First-principles data

* Mo (Im-3m, No. 229), (100) cleavage with Zr replacing Mo atoms at the fracture plane, 1 Zr per 4 primitive in-plane unit cells (planar density 2.52 × 10¹⁴ cm⁻²), electrically neutral cell, fracture plane between layers initially 1.58 Å apart: r2SCAN (remark: r2SCAN probably overstates the clean faces' magnetism) unrelaxed cleavage energy at full separation 7.092 J/m²